r²SCAN with a full core hole run on glassy InGaZnO4, O atom (of a hydroxyl; neighbours Ga at 1.96 Å (which has 5 O), Zn at 2.12 Å (4 O), In at 2.40 Å (5 O); H at 0.996 Å; 1.0 Å from the defect) at interstitial H (charge +1; as a hydroxyl; nearest metals Ga at 2.5 Å, Zn at 2.6 Å, Zn at 2.7 Å, In at 2.7 Å and Zn at 3.1 Å), broadening = 1 eV, energy calibrated to expt. ZnO peak (remark: not checked against measurements; a learned potential made the glass) finished: peak cross-section of the O K-edge absorption (1st of 3 peaks) = 1.09 Mb, peak cross-section of the O K-edge absorption (2nd of 3 peaks) = 1.21 Mb, peak cross-section of the O K-edge absorption (3rd of 3 peaks) = 0.44 Mb